Simulation summary

crystal; system; functional; remark; result
Mn at the Σ13 (431)[-111] symmetric tilt grain boundary in fcc Cu; substituting for Cu, 1.02 solute atoms per nm²; LDA + Landauer transport; "the same calculation in r2SCAN missed its lab check on pure metals' clean boundaries; the functionals differ widely on the added resistance; what a magnetic solute adds depends strongly on the functional; may not be converged"; "specific resistance of one spin channel alone (spin up) 0.294 fΩ m²; specific resistance of one spin channel alone (spin down) 0.395 fΩ m²"
alpha-cristobalite SiO₂ (101) surface, single silanol coverage 4.9 /nm²; "reaction O-H* + O-AlCl2* → (O)2AlCl* + HCl (later ligand exchange; following O-H* + AlCl3 → O-AlCl2* + HCl; the grafted Al is bonded to one O and one OH of the surface), 1.63 nm² supercell"; ωB97M-V//r2SCAN+rVV10 with a CCSD(T) cluster correction; not checked against measurements; "reaction energy (to the separated products) 1.38 eV; reaction energy (to the adsorbed products, before desorption) 1.21 eV; desorption energy of the gaseous product 0.17 eV"